{"formula": "trigonal BaSi2", "sg": "P-3m1", "case": "neutral point defect Ba_i, 54 atoms per supercell", "xc": "PBE+D3(BJ)", "electronic DOS in a window of about ±0.4 eV centered on the Fermi energy [states/eV per atom]": 0.343}
{"formula": "Li4Au2SiSn", "sg": "R3m", "case": "neutral Sn vacancy, 32-atom cell", "xc": "PBE", "electronic DOS in a window of about ±0.4 eV centered on the Fermi energy [states/eV per atom]": 0.271}
{"formula": "TiVZrHf2N5", "sg": "Imm2", "xc": "PBE", "electronic DOS in a window of about ±0.4 eV centered on the Fermi energy [states/eV per atom]": 0.441, "spin polarization ratio near the Fermi energy [%]": 16.70, "largest local spin magnetic moment μ_spin [Bohr magnetons]": 1.145}
{"formula": "WNbSe4", "sg": "P-6m2", "case": "neutral point defect V_Se (next to 3 W), 24 atoms per supercell", "xc": "GFN1-xTB (tight binding)", "electronic DOS in a window of about ±0.4 eV centered on the Fermi energy [states/eV per atom]": 0.597}
{"formula": "Ti3NiSi4", "sg": "Pm", "case": "As substituting for Si (next to 2 Ni, 3 Si and 4 Ti), 25% As", "xc": "WC", "electronic DOS in a window of about ±0.4 eV centered on the Fermi energy [states/eV per atom]": 0.612}
{"formula": "In3La", "sg": "Pm-3m", "xc": "revPBE", "electronic DOS in a window of about ±0.4 eV centered on the Fermi energy [states/eV per atom]": 0.508}
{"formula": "Sn2ZrTiS8", "sg": "P2/m", "xc": "PBE+D3(BJ)", "electronic DOS in a window of about ±0.4 eV centered on the Fermi energy [states/eV per atom]": 0.158}
{"formula": "Ag2Au2PdSb", "sg": "P-4m2", "case": "point defect Cd_Ag (next to 4 Au and 4 Pd), dopant: Cd, 25%", "xc": "PBE", "electronic DOS in a window of about ±0.4 eV centered on the Fermi energy [states/eV per atom]": 0.415}